{"formula": "N absorbed interstitially just under the (100) surface of Cu", "case": "N coverage 5.1 atoms/nm² (3 per cell), most weakly bound atom at its most stable site 2.15–4.3 Å below the surface, the rest staying adsorbed", "xc": "rev-vdW-DF2", "remark": "this method missed its lab check on pure metals; reference state: metastable, as a structure with two adatoms bonded lies lower", "energy relative to N on the surface [eV]": 1.11}
{"formula": "interstitial N in the subsurface region of the Si-terminated h-MoSi2(10-11) surface", "case": "adsorbate density 9.8 N nm⁻² (7/cell), lowest-energy subsurface position of the weakest-bound atom for depths down to 2.15 Å, remaining adsorbates on the surface", "xc": "BEEF-vdW on rescaled rev-vdW-DF2 geometries", "remark": "the same calculation in rev-vdW-DF2 missed its lab check on pure metals; the layer reconstructs the surface, and other reconstructions may be lower; a whole plane shifted sideways, so it may depend on the slab's size", "energy relative to N on the surface [eV]": -0.08}